DFT results

Formula & System & Method & Remark & Result \\
\hline
a-InGaO (In:Ga = 1:5) & Ga atom (neighbours O at 1.80, 1.83, 1.86 and 2.05 Å; nearest metal In at 3.02 Å; 2.29 Å from the defect) at an O vacancy (charge +2; the missing O was bonded to 1 In and 2 Ga; nearest metals Ga at 1.7 Å, Ga at 2.3 Å, In at 2.5 Å, Ga at 3.0 Å and Ga at 3.2 Å) & LAK ΔSCF on r2SCAN geometries & not checked against measurements; a learned potential made the glass; without the cell's charged background, about 0.2 eV higher per unit of positive charge & ΔE$_B$(Ga 2p) with respect to the pristine-film Ga average 0.09 eV \\
hexagonal La$_2$O$_3$ & N$_{O}$-Y$_{La}$ associate, charge 0, spin 1/2, on the O site with 6 La at a mean 2.73 Å, about Cs symmetry, nucleus: La with 6 O at 2.36 to 2.72 Å and 1 N at 2.71 Å, 2.71 Å from the atom with the most spin, mean of 2 alike & DFT-HSE06 & - & Voronoi atomic spin population ρ 0.011 electrons; N$_s$↑ − N$_s$↓ in the atom's PAW sphere 0.001 electrons; site-projected net spin of p character (PAW sphere) 0.005 electrons; integrated d spin density inside the atomic PAW sphere 0.001 electrons; f-electron spin density integrated over the atomic PAW sphere 0.002 electrons \\
ZnF$_2$(110) surface with one added formula unit of ZnF$_2$ & ligand transfer F* + SiHCl(CH3)2 → Cl* + SiHF(CH3)2, which hands Cl to the added Zn atom (originally bonded to 5 F), 1.65 nm² surface cell & ωB97M-V//r2SCAN+rVV10 & r2SCAN+rVV10 missed its lab check on barriers; a more strongly bound state lies off this path; the product has a lower form & overall barrier height with desorption, max(E$_j$ − E$_i$) for state j after state i 1.08 eV \\
cubic zinc-blende AlN with 8.33% of the cations substituted by Zn and 8.33% by Sn & cell and ions relaxed to zero stress, single Al$_{40}$Zn$_4$Sn$_4$N$_{48}$ SQS cell & DFT-r2SCAN & not checked against measurements & cell parameter a 4.434 angstrom \\